Calculated properties

According to PBEsol on HSE06 geometries, Mg on Hf's site next to N on O's site in monoclinic HfO2 (P21/c) (charge 0, spin 1/2, on the O site with 3 Hf at a mean 2.08 Å, about C1 symmetry, nucleus: O with 3 Hf at 2.14 to 2.18 Å and 1 Mg at 2.29 Å, 2.67 Å from the atom with the most spin) (remark: the sign means little, as η is near 1) has a quadrupole coupling eQVzz/h of ¹⁷O of -0.85 MHz. According to r²SCAN+rVV10, the band of the O-H stretch of weakly hydrogen-bonded OH bonded to Si (the lower in wavenumber of 2 such; one mode per cell) at the reacting site before the step Hf-O-H* + TiCl4 → Hf-O-TiCl3* + HCl (earlier: HfCl4 binds at O-H and loses Cl as HCl, then H2O replaces the grafted group's Cl with OH, releasing HCl (three times)) on α-cristobalite SiO2(101) with 4.9 single silanols per nm² (1.6 nm² cell) has a mean length of the stretching bonds of 0.969 Å, a Cartesian force constant between the bond's two atoms (along the bond) of 46.8 eV/Å² and a hydrogen-bond length from H to O of 2.29 Å. According to r²SCAN+rVV10//rev-vdW-DF2, the reaction Mo((CH3)3CN)2(N(CH3)2)2* + H* → Mo((CH3)3CN)2(N(CH3)2)* + HN(CH3)2* on Si-terminated hexagonal MoSi2(10-11) (remark: this method puts whole depositions too far uphill) has a reaction energy (each species adsorbed separately) of -1.52 eV. According to DFT (PBEsol), a single Hf atom adsorbed at the B step edge (triangular microfacet) of Ti(0001) (remark: the adatom is metastable, as it's lower once it enters or rearranges the surface) has a distance to the nearest Ti atom (at the step's foot) of 2.55 Å and a magnitude of its Hirshfeld spin moment (at the step's foot) of 0.00 μB. According to HSE06 on r²SCAN geometries, an O atom (bonded to 1 Ga and 2 Zn; 3.68 Å from the defect) at an O vacancy (charge 0; the missing O was bonded to 1 Ga and 2 Zn; nearest metals Ga at 1.5 Å, Zn at 1.5 Å, Zn at 2.1 Å, Ga at 3.2 Å and Zn at 3.4 Å) in amorphous GaZnO_x (Ga/Zn = 1/2) (remark: such values missed their lab check; a learned potential made the glass; the sign means little, as η is near 1) has a quadrupole coupling C_Q of ¹⁷O of -4.44 MHz. According to DFT (r2SCAN), palladium at the coincidence-site-lattice interface between copper (111) and tantalum-terminated rock-salt TaN(111) (one solute atom per 0.72 nm², matched at 13:9 surface cells, rotated by 13.9°, TaN strained by -2.3% and -2.3%) (remark: not checked against measurements; an idealized interface, with no sites tried inside the TaN; the partner has distorted; the conductor would break within itself first) has a free-surface segregation energy from a substitutional site in bulk Cu (negative if bound) (solute on the Cu fracture surface) of -0.19 eV. At the hybrid DFT (HSE06) level, tantalum in an interstitial position (Ta_i) in zincblende GaAs (F-43m) (charge +2, spin 3/2, about Td symmetry, nucleus: As with 4 Ga at 2.48 to 2.54 Å and 1 Ta at 2.84 Å, 2.84 Å from the atom with the most spin, mean of 6 alike) (remark: the isotropic part lacks core polarization; in a test radical the isotropic part was over 25% off the all-electron value) shows a principal ⁷⁵As hyperfine value (smallest in size) of -11.5 MHz, a principal ⁷⁵As hyperfine value (middle in size) of -17.6 MHz and a principal ⁷⁵As hyperfine value (largest in size) of 22.6 MHz. At the r²SCAN+rVV10 on rev-vdW-DF2 geometries level, an ordered monolayer of the carboxylic acid C11H5F17O2 (R-COOH → RCOO* + ½ H2, R = 1H,1H,2H,2H-perfluorodecyl) on adsorbate-free θ-phase TaN(0001) with Ta as the top layer (remark: not checked against measurements; the uncoated surface has a lower, rebuilt form; a small difference, which magnifies errors; at one density or more, a carboxylate has bent over, and binds through its carbon too) shows a reaction energy per added molecule (on going from 2.69 to 3.36 per nm², negative if favourable) of -4.6 eV and a reaction energy per added molecule (on going from 3.36 to 3.84 per nm², negative if favourable) of -1.5 eV. According to (RPA+rSE)@PBEsol//r²SCAN+rVV10, the reaction O(surface) + H2S(g) → S(surface) + H2O(g) on initially bare α-MoO3(010), after replacing 0.8 O per nm² by S (1.29 nm² cell) (remark: not checked against measurements; rSE may overbind here; the slab may be too thin) has a mean reaction energy (from zero up to this coverage) of -0.01 eV. At the DFT (r2SCAN) level, H_i near the interfaces of the HfO2/SiO2/Si(110) stack (1.8 Å into the amorphous SiO2 from interface 1, the upper (110) face of Si against SiO2, bonded to 1 O at charge +1, bonded to 1 Hf + 1 Si at charge -1) (remark: one site in one model; shallow levels aren't counted; its depth differs with its charge) shows a stable charge with the Fermi level at the VBM of Si of 1 e and a stable charge with the Fermi level at the CBM of Si of -1 e. According to ωB97M-V//ωB97X-D3(BJ), the gas-phase ion-pair formation e⁻ + BMe2(tBu) → BMe(tBu)⁺ + CH3⁻ + e⁻ (remark: not checked against measurements) has a thermochemical threshold energy at 0 K of 10.07 eV. At the ωB97M-V//ωB97X-D3(BJ) level, the reactant complex of the gas-phase abstraction Ti(N(CH3)2)2Cl2 + H → Ti(N(CH3)2)2Cl + HCl (doublet) (remark: not checked against measurements) shows an enthalpy at 298 K relative to the separated reactants of -23.0 kJ/mol.